Relaxed structures from a DFT study of interstitial O at the threading edge (a-type) dislocation in SiC (P63mc)

They can include metastable forms and reference structures, such as a clean host or a free molecule. Learned potentials proposed many of the starting structures, and made any amorphous part.

The defect in the dipole's cell (C240OSi240, charge +1, net moment 1 μB), relaxed in r2SCAN:
481
Lattice="13.9724 -16.1839 0.0157 16.7774 16.1839 -0.0009 0 0 10.0766" pbc="T T T"
Si 19.753 -5.706 0.013
Si 3.012 -3.279 0.006
Si 8.897 -3.337 0.009
Si 11.839 -3.202 0.009
Si 21.335 -2.867 0.014
Si 9.934 -0.522 0.008
Si 23.394 -0.296 0.026
Si 4.057 2.116 0.012
Si 7.645 2.107 0.025
Si 10.838 2.249 0.004
Si 9.007 4.929 0.003
Si 16.822 13.039 0.001
Si 4.806 -0.776 0.078
Si 7.108 -0.804 0.111
C 5.957 -3.483 1.849
O 18.632 -0.081 1.818
C 14.862 -13.962 1.899
C 10.439 -11.255 1.887
C 13.507 -11.27 1.897
C 16.639 -11.298 1.908
C 8.995 -8.611 1.883
C 12.04 -8.607 1.892
C 15.123 -8.574 1.901
C 18.239 -8.534 1.908
C 21.333 -8.505 1.911
C 7.479 -6.026 1.876
C 10.499 -5.971 1.887
C 13.527 -5.902 1.895
C 16.622 -5.813 1.899
C 19.762 -5.667 1.913
C 22.894 -5.701 1.909
C 8.901 -3.371 1.885
C 3.027 -3.276 1.887
C 11.842 -3.226 1.897
C 14.869 -3.157 1.9
C 24.642 -3.07 1.904
C 18.008 -2.974 1.899
C 21.389 -2.808 1.908
C 7.29 -0.761 1.937
C 4.678 -0.686 1.928
C 1.848 -0.496 1.875
C 10.021 -0.543 1.887
C 12.946 -0.454 1.891
C 15.928 -0.388 1.901
C 26.584 -0.415 1.898
C 29.617 -0.447 1.897
C 23.568 -0.315 1.896
C 4.118 2.103 1.898
C 7.505 2.066 1.907
C 10.766 2.221 1.896
C 13.863 2.3 1.885
C 25.527 2.306 1.877
C 28.538 2.251 1.891
C 16.827 2.391 1.868
C 19.747 2.449 1.855
C 22.603 2.446 1.866
C 5.824 4.836 1.895
C 8.975 4.905 1.903
C 12.097 4.983 1.893
C 15.156 5.03 1.884
C 24.193 5.001 1.879
C 18.171 5.063 1.875
C 21.181 5.081 1.874
C 22.72 7.618 1.876
C 10.466 7.696 1.894
C 13.567 7.697 1.888
C 16.621 7.695 1.883
C 19.657 7.663 1.877
C 21.202 10.197 1.873
C 18.185 10.312 1.882
C 12.065 10.39 1.888
C 15.149 10.365 1.886
C 16.829 13.022 1.887
C 13.782 13.057 1.888
Si 13.234 -14.861 2.526
Si 11.935 -12.161 2.524
Si 15.031 -12.178 2.524
Si 10.504 -9.497 2.523
Si 13.572 -9.489 2.526
Si 16.678 -9.476 2.527
Si 19.793 -9.484 2.527
Si 8.997 -6.874 2.522
Si 5.945 -6.843 2.52
Si 12.027 -6.841 2.525
Si 15.095 -6.772 2.527
Si 18.219 -6.677 2.53
Si 21.327 -6.634 2.531
Si 4.451 -4.265 2.514
Si 7.45 -4.308 2.515
Si 10.413 -4.22 2.523
Si 13.398 -4.121 2.526
Si 16.492 -4.01 2.532
Si 26.156 -4.008 2.533
Si 22.972 -3.855 2.536
Si 19.734 -3.77 2.543
Si 5.974 -1.781 2.511
Si 8.72 -1.624 2.522
Si 3.196 -1.513 2.534
Si 11.55 -1.44 2.522
Si 14.51 -1.377 2.527
Si 28.041 -1.351 2.529
Si 24.982 -1.302 2.526
Si 17.522 -1.246 2.526
Si 21.86 -0.93 2.532
Si 5.721 0.973 2.471
Si 9.275 1.181 2.507
Si 2.386 1.254 2.506
Si 12.418 1.323 2.517
Si 15.434 1.394 2.524
Si 23.986 1.448 2.513
Si 26.958 1.355 2.524
Si 21.178 1.468 2.507
Si 18.333 1.584 2.522
Si 4.218 3.924 2.502
Si 7.42 3.908 2.502
Si 10.585 4.029 2.513
Si 13.671 4.094 2.517
Si 25.665 4.068 2.519
Si 16.69 4.16 2.519
Si 19.693 4.211 2.513
Si 22.66 4.172 2.519
Si 8.926 6.746 2.517
Si 24.232 6.738 2.519
Si 12.031 6.79 2.518
Si 15.102 6.805 2.519
Si 18.139 6.811 2.518
Si 21.181 6.807 2.52
Si 19.67 9.393 2.52
Si 10.478 9.524 2.517
Si 13.593 9.482 2.518
Si 16.649 9.454 2.519
Si 15.272 12.137 2.519
Si 18.276 12.065 2.521
Si 17.082 14.799 2.516
C 5.956 -1.872 4.328
C 13.276 -14.867 4.426
C 11.952 -12.171 4.419
C 15.047 -12.183 4.424
C 10.51 -9.508 4.414
C 13.579 -9.497 4.421
C 16.684 -9.481 4.429
C 19.795 -9.499 4.436
C 5.944 -6.852 4.4
C 8.998 -6.89 4.406
C 12.027 -6.853 4.416
C 15.092 -6.782 4.426
C 18.219 -6.687 4.436
C 21.327 -6.648 4.438
C 4.445 -4.295 4.387
C 7.452 -4.339 4.391
C 10.41 -4.247 4.405
C 13.382 -4.133 4.42
C 16.486 -4.024 4.432
C 26.173 -4.013 4.434
C 22.969 -3.865 4.448
C 19.728 -3.775 4.444
C 8.749 -1.703 4.402
C 3.238 -1.536 4.407
C 11.518 -1.468 4.416
C 14.494 -1.395 4.42
C 28.08 -1.363 4.424
C 17.605 -1.257 4.391
C 25.001 -1.311 4.42
C 5.666 1.055 4.417
C 9.253 1.179 4.424
C 2.421 1.257 4.417
C 12.375 1.31 4.421
C 26.994 1.344 4.419
C 15.402 1.375 4.418
C 24.004 1.421 4.406
C 18.317 1.531 4.392
C 21.111 1.476 4.409
C 4.221 3.932 4.412
C 7.412 3.88 4.417
C 10.573 4.015 4.417
C 13.656 4.076 4.416
C 16.677 4.137 4.413
C 22.65 4.147 4.399
C 25.672 4.051 4.413
C 19.679 4.233 4.389
C 8.92 6.729 4.42
C 24.23 6.725 4.405
C 12.025 6.779 4.418
C 15.097 6.793 4.413
C 18.13 6.807 4.402
C 21.181 6.806 4.398
C 16.653 9.447 4.407
C 19.667 9.381 4.398
C 10.476 9.515 4.423
C 13.598 9.474 4.415
C 15.294 12.128 4.41
C 18.293 12.054 4.4
C 17.129 14.781 4.411
C 21.807 -1.02 4.459
C 20.757 0.028 4.725
Si 14.891 -13.97 5.047
Si 10.449 -11.266 5.044
Si 13.52 -11.281 5.044
Si 16.644 -11.307 5.041
Si 8.996 -8.623 5.042
Si 12.042 -8.618 5.044
Si 15.121 -8.588 5.044
Si 18.239 -8.555 5.047
Si 21.333 -8.526 5.049
Si 7.477 -6.044 5.041
Si 10.492 -5.99 5.043
Si 13.515 -5.915 5.045
Si 16.607 -5.838 5.047
Si 19.762 -5.703 5.047
Si 5.952 -3.53 5.046
Si 8.89 -3.428 5.048
Si 3.052 -3.292 5.034
Si 11.811 -3.245 5.043
Si 14.836 -3.171 5.046
Si 17.988 -3.038 5.043
Si 4.791 -0.706 5.002
Si 15.89 -0.388 5.044
Si 26.628 -0.423 5.047
Si 23.572 -0.317 5.038
Si 7.492 2.021 5.039
Si 4.116 2.114 5.023
Si 10.738 2.213 5.04
Si 28.569 2.239 5.047
Si 13.826 2.287 5.046
Si 25.544 2.288 5.047
Si 22.603 2.404 5.04
Si 19.726 2.526 5.03
Si 5.822 4.819 5.032
Si 8.964 4.878 5.029
Si 12.084 4.971 5.036
Si 15.142 5.022 5.04
Si 24.194 4.985 5.039
Si 18.155 5.075 5.038
Si 21.185 5.087 5.032
Si 22.72 7.615 5.039
Si 10.465 7.681 5.035
Si 13.565 7.691 5.038
Si 16.619 7.695 5.037
Si 19.655 7.661 5.037
Si 21.2 10.184 5.039
Si 18.194 10.308 5.036
Si 12.075 10.386 5.038
Si 15.16 10.361 5.037
Si 16.862 13.014 5.036
Si 13.816 13.053 5.035
Si 22.902 -5.719 5.051
Si 24.668 -3.067 5.054
Si 21.417 -2.861 5.061
Si 7.263 -1.025 5.098
Si 9.951 -0.562 5.065
Si 1.924 -0.507 5.057
Si 12.885 -0.469 5.05
Si 29.674 -0.456 5.054
Si 18.905 -0.119 5.077
Si 16.803 2.38 5.053
C 14.878 -13.964 6.942
C 10.444 -11.252 6.929
C 13.511 -11.268 6.934
C 16.635 -11.298 6.937
C 9.002 -8.593 6.922
C 12.04 -8.599 6.93
C 15.118 -8.579 6.937
C 18.237 -8.556 6.946
C 21.334 -8.523 6.948
C 7.482 -6.01 6.915
C 10.49 -5.954 6.925
C 13.516 -5.897 6.934
C 16.61 -5.835 6.943
C 19.752 -5.71 6.948
C 5.952 -3.505 6.907
C 8.865 -3.356 6.914
C 3.044 -3.288 6.904
C 11.805 -3.222 6.927
C 14.846 -3.163 6.935
C 17.987 -3.054 6.945
C 24.614 -3.057 6.949
C 5.132 -0.787 6.876
C 6.769 -0.81 6.889
C 2.046 -0.511 6.939
C 9.795 -0.548 6.942
C 12.85 -0.465 6.935
C 29.695 -0.453 6.941
C 15.882 -0.41 6.929
C 26.619 -0.421 6.936
C 23.57 -0.331 6.92
C 4.115 2.12 6.927
C 7.581 2.097 6.937
C 10.786 2.235 6.936
C 28.555 2.247 6.935
C 13.865 2.295 6.934
C 25.531 2.298 6.93
C 16.861 2.351 6.937
C 19.746 2.546 6.899
C 22.627 2.511 6.902
C 5.833 4.813 6.934
C 8.991 4.914 6.925
C 12.105 4.992 6.928
C 15.164 5.027 6.927
C 24.204 5.033 6.917
C 18.165 5.095 6.915
C 21.183 5.147 6.9
C 10.468 7.699 6.931
C 13.57 7.704 6.928
C 16.62 7.712 6.92
C 19.651 7.691 6.912
C 22.724 7.652 6.914
C 21.198 10.21 6.912
C 18.188 10.325 6.915
C 12.061 10.401 6.931
C 15.154 10.377 6.924
C 16.856 13.026 6.919
C 13.793 13.063 6.924
C 22.88 -5.704 6.952
C 21.304 -2.827 6.966
C 18.857 -0.304 6.953
Si 4.579 -2.497 7.546
Si 16.531 -13.103 7.57
Si 13.369 -13.047 7.567
Si 11.994 -10.37 7.564
Si 15.087 -10.383 7.565
Si 18.232 -10.416 7.568
Si 8.964 -10.328 7.562
Si 7.488 -7.725 7.562
Si 10.518 -7.711 7.563
Si 13.565 -7.689 7.564
Si 16.66 -7.659 7.566
Si 19.777 -7.587 7.568
Si 22.876 -7.564 7.571
Si 5.956 -5.19 7.563
Si 8.958 -5.103 7.567
Si 11.959 -5.008 7.563
Si 15.014 -4.962 7.563
Si 18.126 -4.871 7.562
Si 24.499 -4.854 7.569
Si 21.31 -4.74 7.572
Si 7.338 -2.549 7.569
Si 10.236 -2.331 7.565
Si 13.24 -2.255 7.562
Si 16.307 -2.193 7.558
Si 26.275 -2.19 7.569
Si 23.094 -2.071 7.573
Si 19.476 -2.039 7.57
Si 3.763 0.343 7.567
Si 8.08 0.34 7.586
Si 0.574 0.447 7.56
Si 11.217 0.456 7.57
Si 14.27 0.515 7.562
Si 25.183 0.538 7.568
Si 28.229 0.479 7.569
Si 17.27 0.583 7.577
Si 22.329 0.822 7.568
Si 20.102 0.857 7.555
Si 5.84 2.938 7.57
Si 9.117 3.102 7.559
Si 12.267 3.199 7.561
Si 27.086 3.17 7.565
Si 15.312 3.254 7.563
Si 24.133 3.305 7.56
Si 18.255 3.367 7.559
Si 21.198 3.455 7.55
Si 7.388 5.793 7.555
Si 10.516 5.875 7.555
Si 13.613 5.919 7.558
Si 22.717 5.939 7.559
Si 16.647 5.962 7.558
Si 19.664 5.977 7.558
Si 21.192 8.498 7.558
Si 12.025 8.603 7.556
Si 15.105 8.607 7.557
Si 18.148 8.582 7.556
Si 19.732 11.151 7.556
Si 13.645 11.285 7.555
Si 16.712 11.257 7.555
Si 18.431 13.898 7.555
Si 15.394 13.958 7.554
C 8.952 -10.322 9.445
C 7.489 -7.71 9.442
C 5.961 -5.159 9.434
C 8.975 -5.084 9.449
C 4.523 -2.481 9.428
C 7.397 -2.506 9.435
C 3.574 0.373 9.436
C 8.279 0.382 9.443
C 0.475 0.462 9.443
C 27.049 3.182 9.45
C 15.355 3.269 9.447
C 24.099 3.306 9.432
C 18.297 3.368 9.43
C 21.202 3.498 9.419
C 16.661 5.965 9.444
C 19.668 5.991 9.437
C 22.719 5.954 9.436
C 21.196 8.509 9.439
C 15.104 8.613 9.45
C 18.145 8.588 9.444
C 19.718 11.157 9.445
C 16.696 11.266 9.449
C 18.38 13.911 9.446
C 15.345 13.966 9.449
C 16.502 -13.091 9.473
C 13.332 -13.035 9.462
C 11.981 -10.361 9.456
C 15.077 -10.373 9.467
C 18.232 -10.411 9.475
C 10.52 -7.702 9.452
C 13.567 -7.676 9.461
C 16.665 -7.646 9.469
C 19.776 -7.568 9.477
C 22.878 -7.554 9.476
C 11.977 -4.989 9.458
C 15.033 -4.944 9.462
C 18.139 -4.849 9.469
C 24.487 -4.848 9.469
C 21.311 -4.731 9.481
C 10.289 -2.305 9.454
C 13.294 -2.236 9.459
C 16.359 -2.174 9.463
C 26.226 -2.184 9.468
C 23.045 -2.075 9.475
C 19.534 -2.029 9.519
C 11.331 0.48 9.451
C 14.37 0.533 9.454
C 28.146 0.49 9.46
C 17.412 0.605 9.47
C 25.057 0.55 9.457
C 22.038 0.824 9.46
C 20.405 0.856 9.479
C 5.847 2.901 9.468
C 9.153 3.121 9.467
C 12.311 3.215 9.458
C 7.39 5.8 9.463
C 10.53 5.888 9.46
C 13.629 5.928 9.452
C 12.025 8.61 9.454
C 13.628 11.292 9.451
Si 14.829 -13.958 10.086
Si 13.492 -11.261 10.084
Si 16.619 -11.291 10.088
Si 10.426 -11.242 10.08
Si 8.996 -8.584 10.08
Si 12.035 -8.591 10.082
Si 15.114 -8.571 10.083
Si 18.236 -8.549 10.086
Si 21.334 -8.514 10.089
Si 7.482 -5.988 10.08
Si 10.498 -5.946 10.082
Si 13.525 -5.885 10.082
Si 16.617 -5.823 10.08
Si 22.887 -5.706 10.086
Si 5.953 -3.441 10.064
Si 14.875 -3.146 10.081
Si 18.004 -3.039 10.078
Si 24.597 -3.048 10.086
Si 1.915 -0.497 10.069
Si 12.938 -0.445 10.082
Si 15.971 -0.389 10.083
Si 26.531 -0.405 10.088
Si 29.614 -0.442 10.088
Si 19.077 -0.24 10.051
Si 13.916 2.312 10.076
Si 25.484 2.312 10.076
Si 28.508 2.256 10.082
Si 16.913 2.385 10.067
Si 19.817 2.547 10.066
Si 22.577 2.511 10.078
Si 5.832 4.814 10.072
Si 12.125 5.005 10.077
Si 15.183 5.044 10.074
Si 24.19 5.036 10.078
Si 18.188 5.103 10.074
Si 21.19 5.167 10.08
Si 10.476 7.707 10.074
Si 13.575 7.714 10.074
Si 16.626 7.718 10.076
Si 19.657 7.706 10.077
Si 22.728 7.664 10.077
Si 21.203 10.232 10.077
Si 18.179 10.331 10.077
Si 12.056 10.409 10.072
Si 15.145 10.386 10.075
Si 13.763 13.075 10.075

The defect in the dipole's cell (C240OSi240, charge +2), relaxed in r2SCAN:
481
Lattice="13.9724 -16.1839 0.0157 16.7774 16.1839 -0.0009 0 0 10.0766" pbc="T T T"
Si 19.75 -5.709 0.013
Si 3.013 -3.279 0.006
Si 8.896 -3.336 0.009
Si 11.837 -3.202 0.008
Si 9.933 -0.522 0.008
Si 23.395 -0.301 0.02
Si 4.058 2.116 0.013
Si 7.644 2.107 0.025
Si 10.836 2.249 0.004
Si 9.006 4.929 0.003
Si 16.823 13.038 0.001
Si 13.767 13.073 -0.002
Si 4.807 -0.776 0.078
Si 7.109 -0.803 0.111
C 5.957 -3.482 1.849
O 18.64 -0.083 1.816
C 14.863 -13.962 1.9
C 10.439 -11.255 1.888
C 13.508 -11.27 1.898
C 16.639 -11.298 1.909
C 8.995 -8.611 1.883
C 12.041 -8.607 1.892
C 15.123 -8.575 1.901
C 18.239 -8.534 1.909
C 21.333 -8.504 1.912
C 7.479 -6.026 1.876
C 10.499 -5.971 1.887
C 13.527 -5.902 1.895
C 16.621 -5.814 1.899
C 19.761 -5.665 1.914
C 22.893 -5.698 1.911
C 8.901 -3.371 1.884
C 3.027 -3.276 1.887
C 11.842 -3.226 1.896
C 14.869 -3.157 1.898
C 24.643 -3.069 1.904
C 18.008 -2.976 1.896
C 21.39 -2.797 1.916
C 7.292 -0.76 1.938
C 4.678 -0.685 1.927
C 1.847 -0.496 1.875
C 10.022 -0.543 1.887
C 12.947 -0.453 1.89
C 15.929 -0.388 1.896
C 26.582 -0.415 1.898
C 29.616 -0.447 1.897
C 23.561 -0.315 1.909
C 4.118 2.103 1.899
C 7.505 2.066 1.907
C 10.765 2.221 1.895
C 13.862 2.3 1.883
C 25.529 2.307 1.876
C 28.539 2.251 1.891
C 16.823 2.39 1.863
C 19.746 2.448 1.86
C 22.601 2.441 1.877
C 5.824 4.836 1.896
C 8.974 4.906 1.903
C 12.097 4.984 1.893
C 15.155 5.03 1.883
C 24.193 4.999 1.879
C 18.17 5.062 1.876
C 21.18 5.081 1.875
C 22.72 7.618 1.876
C 10.466 7.698 1.895
C 13.566 7.697 1.888
C 16.621 7.694 1.883
C 19.656 7.663 1.877
C 21.202 10.197 1.873
C 18.184 10.312 1.882
C 12.065 10.39 1.888
C 15.148 10.365 1.886
C 16.829 13.022 1.887
C 13.782 13.057 1.889
Si 13.237 -14.861 2.526
Si 11.937 -12.16 2.525
Si 15.032 -12.178 2.525
Si 10.505 -9.496 2.524
Si 13.572 -9.489 2.527
Si 16.678 -9.478 2.528
Si 19.792 -9.485 2.528
Si 8.997 -6.873 2.522
Si 5.946 -6.841 2.52
Si 12.026 -6.841 2.525
Si 15.093 -6.774 2.527
Si 18.216 -6.68 2.53
Si 21.326 -6.637 2.533
Si 4.452 -4.264 2.514
Si 7.45 -4.307 2.515
Si 10.412 -4.22 2.523
Si 13.395 -4.122 2.526
Si 16.487 -4.014 2.53
Si 26.16 -4.011 2.533
Si 22.978 -3.859 2.538
Si 19.724 -3.777 2.542
Si 5.975 -1.781 2.511
Si 8.72 -1.624 2.522
Si 3.197 -1.512 2.534
Si 11.549 -1.441 2.521
Si 14.507 -1.379 2.523
Si 28.044 -1.352 2.529
Si 17.515 -1.253 2.516
Si 24.99 -1.307 2.525
Si 21.855 -0.933 2.498
Si 5.722 0.973 2.472
Si 9.272 1.18 2.507
Si 2.388 1.254 2.506
Si 12.414 1.323 2.515
Si 15.428 1.393 2.52
Si 26.964 1.355 2.524
Si 21.173 1.465 2.482
Si 23.997 1.453 2.512
Si 18.323 1.584 2.513
Si 4.218 3.923 2.503
Si 7.42 3.908 2.503
Si 10.584 4.029 2.513
Si 13.669 4.095 2.516
Si 25.669 4.072 2.519
Si 16.686 4.162 2.517
Si 19.692 4.218 2.514
Si 22.66 4.181 2.518
Si 8.926 6.745 2.518
Si 24.232 6.741 2.519
Si 12.031 6.79 2.519
Si 15.101 6.806 2.518
Si 18.139 6.814 2.518
Si 21.181 6.812 2.52
Si 19.67 9.395 2.52
Si 10.479 9.523 2.519
Si 13.595 9.481 2.518
Si 16.65 9.455 2.519
Si 15.274 12.137 2.519
Si 18.277 12.065 2.521
Si 17.083 14.798 2.516
C 5.956 -1.872 4.328
C 13.278 -14.868 4.426
C 11.953 -12.171 4.42
C 15.048 -12.183 4.425
C 10.51 -9.508 4.414
C 13.58 -9.497 4.422
C 16.684 -9.481 4.43
C 19.795 -9.499 4.437
C 5.944 -6.852 4.4
C 8.997 -6.89 4.405
C 12.027 -6.853 4.416
C 15.092 -6.782 4.426
C 18.218 -6.689 4.436
C 21.326 -6.648 4.439
C 4.445 -4.295 4.387
C 7.452 -4.339 4.391
C 10.41 -4.248 4.405
C 13.382 -4.134 4.419
C 16.485 -4.025 4.431
C 26.171 -4.013 4.434
C 19.723 -3.78 4.444
C 8.748 -1.702 4.402
C 3.239 -1.536 4.407
C 11.517 -1.469 4.415
C 14.494 -1.397 4.416
C 28.081 -1.364 4.424
C 17.608 -1.264 4.381
C 25.005 -1.314 4.418
C 5.668 1.055 4.418
C 9.252 1.179 4.424
C 2.423 1.257 4.418
C 12.374 1.31 4.419
C 26.997 1.344 4.419
C 15.401 1.375 4.415
C 24.014 1.428 4.404
C 18.318 1.528 4.386
C 21.109 1.461 4.436
C 4.222 3.931 4.413
C 7.411 3.88 4.417
C 10.573 4.015 4.417
C 13.655 4.076 4.415
C 16.678 4.136 4.411
C 22.649 4.149 4.398
C 25.674 4.053 4.413
C 19.681 4.23 4.391
C 8.92 6.729 4.421
C 24.229 6.725 4.405
C 12.024 6.779 4.418
C 15.097 6.793 4.412
C 18.13 6.806 4.402
C 21.181 6.806 4.398
C 16.653 9.447 4.407
C 19.667 9.381 4.398
C 10.475 9.517 4.424
C 13.597 9.475 4.416
C 15.294 12.127 4.41
C 18.293 12.053 4.4
C 17.129 14.781 4.411
C 22.963 -3.858 4.45
C 21.786 -1.006 4.487
C 20.805 0.039 4.673
Si 14.895 -13.97 5.048
Si 10.454 -11.263 5.045
Si 13.523 -11.28 5.045
Si 16.645 -11.308 5.042
Si 8.998 -8.621 5.042
Si 12.044 -8.617 5.044
Si 15.122 -8.589 5.045
Si 18.239 -8.559 5.048
Si 7.477 -6.042 5.041
Si 10.491 -5.99 5.043
Si 13.514 -5.916 5.045
Si 16.605 -5.841 5.048
Si 19.76 -5.715 5.05
Si 5.952 -3.529 5.046
Si 8.889 -3.427 5.048
Si 3.052 -3.291 5.034
Si 11.809 -3.245 5.043
Si 14.833 -3.173 5.045
Si 17.983 -3.046 5.043
Si 4.791 -0.706 5.002
Si 12.881 -0.468 5.049
Si 15.877 -0.385 5.042
Si 26.639 -0.421 5.049
Si 23.61 -0.299 5.034
Si 7.49 2.021 5.039
Si 4.118 2.113 5.024
Si 10.735 2.213 5.04
Si 28.576 2.241 5.048
Si 13.821 2.289 5.044
Si 22.628 2.419 5.037
Si 19.709 2.534 5.039
Si 5.822 4.817 5.033
Si 8.963 4.877 5.03
Si 12.081 4.972 5.036
Si 15.139 5.024 5.04
Si 24.199 4.991 5.041
Si 18.151 5.078 5.039
Si 21.184 5.092 5.035
Si 22.72 7.618 5.039
Si 10.463 7.68 5.036
Si 13.564 7.691 5.038
Si 16.618 7.696 5.037
Si 19.655 7.663 5.037
Si 21.2 10.186 5.039
Si 18.194 10.309 5.036
Si 12.076 10.385 5.039
Si 15.161 10.361 5.037
Si 16.863 13.014 5.037
Si 13.818 13.052 5.036
Si 21.332 -8.53 5.05
Si 22.9 -5.724 5.054
Si 24.67 -3.071 5.058
Si 21.394 -2.89 5.067
Si 7.263 -1.024 5.098
Si 9.949 -0.561 5.065
Si 1.926 -0.506 5.058
Si 29.679 -0.455 5.055
Si 18.87 -0.117 5.072
Si 25.559 2.296 5.05
Si 16.795 2.383 5.051
C 14.878 -13.964 6.942
C 10.444 -11.252 6.929
C 13.511 -11.268 6.934
C 16.635 -11.298 6.938
C 9.002 -8.593 6.922
C 12.04 -8.599 6.93
C 15.118 -8.579 6.938
C 18.237 -8.557 6.947
C 21.334 -8.524 6.949
C 7.482 -6.01 6.915
C 10.49 -5.954 6.924
C 13.516 -5.897 6.934
C 16.61 -5.835 6.943
C 19.751 -5.711 6.95
C 5.952 -3.505 6.907
C 8.865 -3.356 6.914
C 3.044 -3.288 6.904
C 11.805 -3.222 6.926
C 14.846 -3.164 6.933
C 17.988 -3.053 6.943
C 5.133 -0.786 6.876
C 6.768 -0.809 6.89
C 2.046 -0.511 6.939
C 9.795 -0.548 6.942
C 12.852 -0.465 6.933
C 29.695 -0.454 6.942
C 15.886 -0.411 6.925
C 26.62 -0.422 6.937
C 18.88 -0.3 6.936
C 23.566 -0.336 6.91
C 4.116 2.12 6.928
C 7.581 2.097 6.937
C 10.786 2.235 6.935
C 28.555 2.246 6.936
C 13.865 2.295 6.932
C 25.529 2.297 6.933
C 16.862 2.352 6.934
C 22.623 2.512 6.895
C 19.744 2.55 6.904
C 5.833 4.813 6.935
C 8.991 4.914 6.926
C 12.105 4.992 6.928
C 15.164 5.027 6.926
C 24.203 5.033 6.918
C 18.165 5.096 6.916
C 21.183 5.15 6.901
C 10.468 7.699 6.931
C 13.57 7.704 6.928
C 16.62 7.712 6.92
C 19.651 7.692 6.912
C 22.724 7.653 6.914
C 21.198 10.21 6.911
C 18.188 10.325 6.915
C 12.061 10.401 6.932
C 15.154 10.377 6.924
C 16.857 13.026 6.919
C 13.793 13.063 6.924
C 22.879 -5.704 6.954
C 24.614 -3.058 6.95
C 21.303 -2.83 6.967
Si 4.58 -2.497 7.546
Si 16.533 -13.104 7.571
Si 13.372 -13.046 7.568
Si 11.997 -10.369 7.565
Si 15.089 -10.384 7.566
Si 18.232 -10.418 7.569
Si 8.966 -10.325 7.563
Si 7.488 -7.723 7.562
Si 10.519 -7.71 7.563
Si 13.565 -7.689 7.564
Si 16.66 -7.661 7.566
Si 19.776 -7.592 7.57
Si 22.876 -7.568 7.573
Si 5.956 -5.188 7.563
Si 8.958 -5.102 7.567
Si 11.958 -5.008 7.563
Si 15.012 -4.963 7.563
Si 18.124 -4.875 7.562
Si 24.501 -4.858 7.571
Si 21.309 -4.749 7.575
Si 7.338 -2.548 7.569
Si 10.235 -2.331 7.565
Si 13.238 -2.256 7.561
Si 16.304 -2.196 7.557
Si 26.278 -2.193 7.57
Si 23.095 -2.079 7.571
Si 19.479 -2.048 7.567
Si 3.764 0.343 7.568
Si 8.079 0.341 7.587
Si 0.577 0.447 7.561
Si 11.215 0.456 7.57
Si 14.267 0.516 7.561
Si 25.19 0.539 7.568
Si 28.234 0.48 7.571
Si 17.267 0.587 7.569
Si 22.34 0.826 7.562
Si 20.097 0.87 7.566
Si 5.841 2.937 7.571
Si 9.116 3.102 7.559
Si 12.264 3.2 7.56
Si 27.091 3.173 7.567
Si 15.307 3.256 7.561
Si 24.135 3.308 7.559
Si 18.249 3.374 7.561
Si 21.197 3.463 7.551
Si 7.387 5.791 7.556
Si 10.515 5.874 7.556
Si 13.611 5.92 7.558
Si 22.718 5.944 7.56
Si 16.644 5.965 7.558
Si 19.662 5.982 7.559
Si 21.192 8.501 7.558
Si 12.025 8.602 7.557
Si 15.104 8.608 7.557
Si 18.148 8.584 7.556
Si 19.732 11.152 7.556
Si 13.646 11.283 7.556
Si 16.713 11.257 7.555
Si 18.432 13.899 7.556
Si 15.397 13.958 7.555
C 8.952 -10.323 9.446
C 7.489 -7.71 9.442
C 5.961 -5.159 9.434
C 8.975 -5.084 9.449
C 4.523 -2.481 9.428
C 7.397 -2.506 9.435
C 3.574 0.373 9.436
C 8.28 0.382 9.443
C 15.354 3.269 9.444
C 24.097 3.304 9.434
C 18.296 3.368 9.433
C 21.202 3.498 9.421
C 16.661 5.965 9.444
C 19.667 5.991 9.437
C 22.719 5.954 9.437
C 21.196 8.509 9.439
C 15.104 8.612 9.45
C 18.145 8.588 9.444
C 19.718 11.157 9.445
C 16.695 11.266 9.449
C 18.38 13.911 9.447
C 15.345 13.966 9.45
C 14.447 -15.722 9.46
C 16.502 -13.091 9.474
C 13.332 -13.035 9.462
C 11.981 -10.361 9.457
C 15.077 -10.373 9.467
C 18.232 -10.411 9.476
C 10.52 -7.702 9.452
C 13.567 -7.676 9.461
C 16.665 -7.647 9.469
C 19.776 -7.568 9.478
C 22.877 -7.553 9.478
C 11.977 -4.989 9.458
C 15.032 -4.945 9.462
C 18.139 -4.85 9.468
C 24.487 -4.849 9.47
C 21.31 -4.728 9.486
C 10.289 -2.304 9.454
C 13.294 -2.236 9.458
C 16.358 -2.175 9.461
C 26.226 -2.184 9.469
C 23.044 -2.075 9.474
C 19.533 -2.028 9.515
C 11.332 0.48 9.451
C 14.372 0.533 9.452
C 25.053 0.547 9.461
C 28.144 0.489 9.461
C 17.417 0.602 9.462
C 22.038 0.824 9.453
C 20.402 0.856 9.476
C 5.847 2.901 9.469
C 9.153 3.122 9.467
C 12.31 3.215 9.457
C 27.049 3.182 9.45
C 7.39 5.801 9.464
C 10.53 5.889 9.461
C 13.629 5.928 9.452
C 12.025 8.61 9.455
C 13.628 11.292 9.452
Si 19.07 -0.245 10.047
Si 14.831 -13.958 10.087
Si 13.493 -11.26 10.085
Si 16.619 -11.292 10.089
Si 10.428 -11.24 10.081
Si 8.996 -8.582 10.081
Si 12.035 -8.591 10.082
Si 15.113 -8.572 10.084
Si 18.235 -8.551 10.087
Si 21.334 -8.516 10.09
Si 7.482 -5.986 10.08
Si 10.497 -5.945 10.082
Si 13.523 -5.886 10.082
Si 16.614 -5.826 10.079
Si 22.889 -5.708 10.088
Si 5.953 -3.44 10.064
Si 14.872 -3.148 10.08
Si 24.602 -3.052 10.086
Si 17.999 -3.043 10.075
Si 21.335 -2.867 10.087
Si 1.916 -0.497 10.07
Si 12.936 -0.446 10.08
Si 15.968 -0.391 10.077
Si 26.536 -0.408 10.088
Si 29.617 -0.442 10.088
Si 13.913 2.313 10.074
Si 25.488 2.314 10.075
Si 28.511 2.257 10.083
Si 16.908 2.386 10.063
Si 22.576 2.513 10.075
Si 19.815 2.552 10.064
Si 5.832 4.813 10.073
Si 12.123 5.005 10.077
Si 15.181 5.045 10.073
Si 24.191 5.04 10.078
Si 18.186 5.107 10.075
Si 21.189 5.172 10.08
Si 10.477 7.706 10.075
Si 13.575 7.714 10.075
Si 16.625 7.72 10.076
Si 19.656 7.709 10.077
Si 22.728 7.667 10.077
Si 21.203 10.234 10.077
Si 18.179 10.332 10.077
Si 12.059 10.407 10.072
Si 15.146 10.386 10.075
